| compound | symmetry | case | method | formation energy E_f [eV] |
|---|---|---|---|---|
| lanthanum metaphosphate (LaP3O9) | C2221 | V_O^{0} (site 4 of 5), relative to the pure elements, supercell of 26 atoms | MACE-MPA-0 (machine-learned potential) | 4.54 |